Calculated properties

| compound | system | functional | result |
|---|---|---|---|
| the second transition state in the aqueous cleavage of the Si-O bond of SiF3-OAs(OH)2 (a cluster model of arsenic-doped oxide) by HF2⁻ | 3 further explicit waters, etchant at 1 mol/L, associative path; at this point: Si-F forms and H transfer | ωB97M-V/SMD//B3LYP-D4 | WBI of the Si–O bond to the leaving group 0.67; intrinsic atomic orbital partial charge on the central silicon atom 1.98 e; leaving-oxygen IAO charge -0.97 e; Wiberg index of the developing Si···F bond 0.13 |
| first transition state in the aqueous cleavage of the Si-O bond of Si(OSiH3)2(NH2)-OSiH3 (a cluster model of silicon oxynitride) by water (helped by H3PO4) | 3 further explicit waters, etchant at 1 mol/L, associative path; at this point: Si-O forms | ωB97M-V/SMD//B3LYP-D4 | WBI of the Si–O bond to the leaving group 0.75; intrinsic atomic orbital partial charge on the central silicon atom 1.89 e; leaving-oxygen IAO charge -1.00 e; Wiberg index of the developing Si···O bond 0.22 |
| intermediate 2 of the aqueous Si(OSiH3)3-OSiH3 + H3PO4 reaction (Si-O bond breaking, cluster model of SiO2) | 3 further explicit waters, etchant at 1 mol/L, associative path; at this point: adduct | ωB97M-V/SMD//B3LYP-D4 | WBI of the Si–O bond to the leaving group 0.37; intrinsic atomic orbital partial charge on the central silicon atom 1.87 e; leaving-oxygen IAO charge -0.85 e |
| first intermediate in the aqueous cleavage of the Si-O bond of Si(OH)3-OAl(OH)2(H2O) (a cluster model of a silicate of Al) by HF2⁻ | 3 further explicit waters, etchant at 1 mol/L, associative path; at this point: adduct | ωB97M-V/SMD//B3LYP-D4 | WBI of the Si–O bond to the leaving group 0.75; intrinsic atomic orbital partial charge on the central silicon atom 1.90 e; leaving-oxygen IAO charge -1.08 e; Si-F Wiberg bond order (new bond) 0.41 |
| first saddle point along the Si–O bond-breaking path for SiF3-OSiH3 (SiO2 cluster model) + HF + H3O⁺ in water | 3 further explicit waters, etchant at 1 mol/L, its parts already together, associative path; at this point: Si-F forms and H transfer | ωB97M-V/SMD//B3LYP-D4 | WBI of the Si–O bond to the leaving group 0.78; intrinsic atomic orbital partial charge on the central silicon atom 2.09 e; leaving-oxygen IAO charge -1.02 e; Wiberg index of the developing Si···F bond 0.18 |
| transition state in the aqueous cleavage of the Si-O bond of Si(CH3)2(OH)-OSi(OH)3 (a cluster model of a low-k organosilicate) by H3PO4 | 3 further explicit waters, etchant at 1 mol/L, direct path with no adduct; at this point: Si-O forms, Si-O breaks and 2 H transfers | ωB97M-V/SMD//B3LYP-D4 | WBI of the Si–O bond to the leaving group 0.40; intrinsic atomic orbital partial charge on the central silicon atom 1.66 e; leaving-oxygen IAO charge -0.94 e; Wiberg index of the developing Si···O bond 0.39 |
| the second transition state in the aqueous cleavage of the Si-O bond of Si(OH)3-OSn(OH)3 (a cluster model of a silicate of Sn) by HF2⁻ | 3 further explicit waters, etchant at 1 mol/L, associative path; at this point: H transfer | ωB97M-V/SMD//B3LYP-D4 | WBI of the Si–O bond to the leaving group 0.76; intrinsic atomic orbital partial charge on the central silicon atom 1.89 e; leaving-oxygen IAO charge -1.05 e |
| third transition state in the aqueous cleavage of the Si-O bond of Si(OH)2F-OSiH3 (a cluster model of SiO2) by acid hydrolysis with H3O⁺ | 3 further explicit waters, etchant at 1 mol/L, associative path; at this point: Si-O breaks | ωB97M-V/SMD//B3LYP-D4 | WBI of the Si–O bond to the leaving group 0.21; intrinsic atomic orbital partial charge on the central silicon atom 1.97 e; leaving-oxygen IAO charge -0.86 e |
| second transition state in the aqueous cleavage of the Si-O bond of Si(OH)2F-OH by F⁻ | 3 further explicit waters, etchant at 1 mol/L, associative path; at this point: Si-O breaks and H transfer | ωB97M-V/SMD//B3LYP-D4 | WBI of the Si–O bond to the leaving group 0.23; intrinsic atomic orbital partial charge on the central silicon atom 1.99 e; leaving-oxygen IAO charge -0.77 e |
| intermediate in the aqueous cleavage of the Si-O bond of Si(CH3)3-OSiH3 (a cluster model of a low-k organosilicate) by NH2OH (by its O) | 3 further explicit waters, etchant at 1 mol/L, associative path; at this point: adduct | ωB97M-V/SMD//B3LYP-D4 | WBI of the Si–O bond to the leaving group 0.50; intrinsic atomic orbital partial charge on the central silicon atom 1.50 e; leaving-oxygen IAO charge -1.00 e |
| first transition state in the aqueous cleavage of the Si-O bond of Si(OSiH3)2(CH3)-OSiH3 (a cluster model of a low-k organosilicate) by HO2⁻ (keeping its O-O bond) | 3 further explicit waters, etchant at 1 mol/L, associative path; at this point: Si-O forms | ωB97M-V/SMD//B3LYP-D4 | WBI of the Si–O bond to the leaving group 0.73; intrinsic atomic orbital partial charge on the central silicon atom 1.79 e; leaving-oxygen IAO charge -1.00 e; Wiberg index of the developing Si···O bond 0.12 |
| the second intermediate in the aqueous cleavage of the Si-O bond of Si(CH3)(OH)2-OSi(OH)3 (a cluster model of a low-k organosilicate) by HF with H3O⁺ | 3 further explicit waters, etchant at 1 mol/L, its parts already together, associative path; at this point: adduct | ωB97M-V/SMD//B3LYP-D4 | WBI of the Si–O bond to the leaving group 0.34; intrinsic atomic orbital partial charge on the central silicon atom 1.85 e; leaving-oxygen IAO charge -0.87 e; Si-F Wiberg bond order (new bond) 0.54 |
| second transition state in the aqueous cleavage of the Si-O bond of SiF3-OGe(OH)3 (a cluster model of SiGe's oxide) by HF2⁻ | 3 further explicit waters, etchant at 1 mol/L, associative path; at this point: Si-F forms and 4 H transfers | ωB97M-V/SMD//B3LYP-D4 | WBI of the Si–O bond to the leaving group 0.60; intrinsic atomic orbital partial charge on the central silicon atom 2.01 e; leaving-oxygen IAO charge -0.96 e; Wiberg index of the developing Si···F bond 0.17 |
| intermediate in the aqueous cleavage of the Si-O bond of Si(OH)F2-OSiH3 (a cluster model of SiO2) by HF with HCl | 3 further explicit waters, etchant at 1 mol/L, its parts already together, associative path; at this point: adduct | ωB97M-V/SMD//B3LYP-D4 | WBI of the Si–O bond to the leaving group 0.64; intrinsic atomic orbital partial charge on the central silicon atom 2.01 e; leaving-oxygen IAO charge -0.99 e |
| the first transition state in the aqueous cleavage of the Si-O bond of SiF2-O in the ring SiF2O(SiH2O)2 (a cluster model of strained SiO2) by F⁻ | 3 further explicit waters, etchant at 1 mol/L, associative path; at this point: Si-F forms | ωB97M-V/SMD//B3LYP-D4 | WBI of the Si–O bond to the leaving group 0.73; intrinsic atomic orbital partial charge on the central silicon atom 2.02 e; leaving-oxygen IAO charge -1.02 e; Wiberg index of the developing Si···F bond 0.16 |
| third intermediate in the aqueous cleavage of the Si-O bond of Si(NH2)(OH)2-OSiH3 (a cluster model of silicon oxynitride) by water (helped by H3PO4) | 3 further explicit waters, etchant at 1 mol/L, associative path; at this point: adduct | ωB97M-V/SMD//B3LYP-D4 | WBI of the Si–O bond to the leaving group 0.42; intrinsic atomic orbital partial charge on the central silicon atom 1.86 e; leaving-oxygen IAO charge -0.86 e |
| third intermediate in the aqueous cleavage of the Si-O bond of Si(CH3)(OH)2-OSi(OH)3 (a cluster model of a low-k organosilicate) by HF with H3O⁺ | 3 further explicit waters, etchant at 1 mol/L, its parts already together, associative path; at this point: adduct | ωB97M-V/SMD//B3LYP-D4 | WBI of the Si–O bond to the leaving group 0.30; intrinsic atomic orbital partial charge on the central silicon atom 1.85 e; leaving-oxygen IAO charge -0.87 e; Si-F Wiberg bond order (new bond) 0.53 |
| fourth transition state in the aqueous cleavage of the Si-O bond of Si(NH2)(OH)2-OSiH3 (a cluster model of silicon oxynitride) by water (helped by H3PO4) | 3 further explicit waters, etchant at 1 mol/L, associative path; at this point: Si-O breaks | ωB97M-V/SMD//B3LYP-D4 | WBI of the Si–O bond to the leaving group 0.20; intrinsic atomic orbital partial charge on the central silicon atom 1.90 e; leaving-oxygen IAO charge -0.88 e |
| aqueous Si(CH3)2(CH2OC(O)(C(CH3)(=CH2)))-OCH2CH3 | bond at the dash intact, prior to any attack | ωB97M-V/SMD//B3LYP-D4 | WBI of the Si–O bond to the leaving group 0.74; intrinsic atomic orbital partial charge on the central silicon atom 1.57 e; leaving-oxygen IAO charge -0.75 e; HOMO energy -9.720 eV; LUMO energy level (E_LUMO, potentially a diffuse state) 0.772 eV |
| fourth intermediate in the aqueous cleavage of the Si-O bond of Si(OH)3-OAl(OH)3⁻ (a cluster model of a silicate of Al) by HF with H3O⁺ | 3 further explicit waters, etchant at 1 mol/L, its parts already together, associative path; at this point: adduct | ωB97M-V/SMD//B3LYP-D4 | WBI of the Si–O bond to the leaving group 0.43; intrinsic atomic orbital partial charge on the central silicon atom 1.92 e; leaving-oxygen IAO charge -0.89 e; Si-F Wiberg bond order (new bond) 0.50 |
| second intermediate in the aqueous cleavage of the Si-O bond of SiF3-OSO2OH (a cluster model of SiO2 in sulfuric acid) by acid hydrolysis with H3O⁺ | 3 further explicit waters, etchant at 1 mol/L, associative path; at this point: adduct | ωB97M-V/SMD//B3LYP-D4 | WBI of the Si–O bond to the leaving group 0.48; intrinsic atomic orbital partial charge on the central silicon atom 1.98 e; leaving-oxygen IAO charge -0.91 e |
| intermediate in the aqueous cleavage of the Si-O bond of Si(OSiH3)(CH3)2-OSiH3 (a cluster model of a low-k organosilicate) by HF | 3 further explicit waters, etchant at 1 mol/L, associative path; at this point: adduct | ωB97M-V/SMD//B3LYP-D4 | WBI of the Si–O bond to the leaving group 0.65; intrinsic atomic orbital partial charge on the central silicon atom 1.69 e; leaving-oxygen IAO charge -0.98 e; Si-F Wiberg bond order (new bond) 0.43 |
| second transition state in the aqueous cleavage of the Si-O bond of SiF3-OSi(OH)3 (a cluster model of SiO2) by acid hydrolysis with H3O⁺ | 3 further explicit waters, etchant at 1 mol/L, associative path; at this point: 2 H transfers | ωB97M-V/SMD//B3LYP-D4 | WBI of the Si–O bond to the leaving group 0.68; intrinsic atomic orbital partial charge on the central silicon atom 2.04 e; leaving-oxygen IAO charge -1.02 e |
| the second transition state in the aqueous cleavage of the Si-O bond of Si(OH)2F-OSi(OH)3 (a cluster model of SiO2) by H2O2 (keeping its O-O bond) | 3 further explicit waters, etchant at 1 mol/L, associative path; at this point: H transfer | ωB97M-V/SMD//B3LYP-D4 | WBI of the Si–O bond to the leaving group 0.45; intrinsic atomic orbital partial charge on the central silicon atom 1.91 e; leaving-oxygen IAO charge -0.91 e |